| formula | system | theory | remark | result |
|---|---|---|---|---|
| H-terminated Si(110) (initially one H per surface Si) with 4.8 H atoms per nm² replaced by F | recoil ejection of F from the surface, T = 0 K, cell area A = 1.25 nm², E_recoil = 7.096 eV, outward and ⊥ surface, F bound to 1 surface Si, height −0.01 Å relative to the topmost atom, single trajectory | r²SCAN molecular dynamics | - | potential energy change ΔV at 6.57 fs along the trajectory 1.31 eV; potential energy change ΔV at 14.18 fs along the trajectory 2.89 eV; potential energy change ΔV at 23.05 fs along the trajectory 4.06 eV; potential energy change ΔV at 33.55 fs along the trajectory 4.91 eV; potential energy change ΔV at 47.05 fs along the trajectory 5.57 eV; potential energy change ΔV at 63.55 fs along the trajectory 5.87 eV |
| β-phase Si₃N₄(0001) with NH₂ at 6.0 and NH at 6.0 per nm², following replacement of 4.0 NH₂ per nm² with Cl | one impact of a neutral 25 eV Ar atom, normally incident, aimed 1.45 Å from Cl at height 0.3 Å and 1.65 Å from H at depth 0.8 Å, substrate temperature 0 K, depths relative to the highest substrate atom, negative above it | r²SCAN molecular dynamics | one trajectory, not a mean | potential energy change ΔV at 1.2 fs along the trajectory -0.01 eV; potential energy change ΔV at 7.1 fs along the trajectory 0.08 eV; potential energy change ΔV at 13 fs along the trajectory 0.78 eV; potential energy change ΔV at 19 fs along the trajectory 3.47 eV; potential energy change ΔV at 26.7 fs along the trajectory 5.69 eV; potential energy change ΔV at 33.9 fs along the trajectory 4.94 eV |
| initially adsorbate-free Mo(100) slab with F added at an areal density of 10.1 nm⁻² | recoil ejection of Mo from the surface, 0 K, 0.79 nm² cell, one trajectory: Mo kicked outward along the normal with 9.609 eV, 9 Mo-Mo and 2 Mo-F bonds to the surface, 1.43 Å below the topmost atom | r²SCAN molecular dynamics | - | potential energy change ΔV at 13.73 fs along the trajectory 1.88 eV; potential energy change ΔV at 26.35 fs along the trajectory 2.24 eV; potential energy change ΔV at 43.23 fs along the trajectory 3.84 eV; potential energy change ΔV at 61.49 fs along the trajectory 5.19 eV; potential energy change ΔV at 77.41 fs along the trajectory 5.22 eV; potential energy change ΔV at 97.03 fs along the trajectory 5.63 eV |
| fluorinated (1̄11)-oriented surface of monoclinic-phase HfO₂ with fluorine at 18.3 atoms per square nanometre | one impact of a neutral 25 eV Xe atom, normally incident, aimed 1.14 Å from F at height 1.0 Å and 1.30 Å from Hf at depth 0.5 Å, substrate temperature 0 K, depths relative to the highest substrate atom, negative above it | r²SCAN molecular dynamics | the total energy wasn't well conserved; one trajectory, not a mean | potential energy change ΔV at 66.1 fs along the trajectory 11.93 eV; potential energy change ΔV at 90.1 fs along the trajectory 13.80 eV; potential energy change ΔV at 165.1 fs along the trajectory 14.35 eV; potential energy change ΔV at 222.1 fs along the trajectory 10.58 eV; potential energy change ΔV at 249.1 fs along the trajectory 9.36 eV; potential energy change ΔV at 303.1 fs along the trajectory 8.28 eV |
| rearranged form of amorphous Al2O3 with OH, then modified (added HF: 0.9 per nm²) | recoil ejection of AlF(OH) from the surface, kick along the outward normal to the group AlF(OH) as a whole, which has 2 Al-O bonds to the surface and whose Al lies 2.05 Å below the highest atom, 1.11 nm² cell at 0 K, one trajectory after a recoil of 16.22 eV | r²SCAN molecular dynamics | a learned potential made the glass | potential energy change ΔV at 7.7 fs along the trajectory 1.35 eV; potential energy change ΔV at 15.67 fs along the trajectory 3.33 eV; potential energy change ΔV at 24.06 fs along the trajectory 5.05 eV; potential energy change ΔV at 32.89 fs along the trajectory 6.43 eV; potential energy change ΔV at 43.39 fs along the trajectory 7.86 eV; potential energy change ΔV at 55.39 fs along the trajectory 9.09 eV |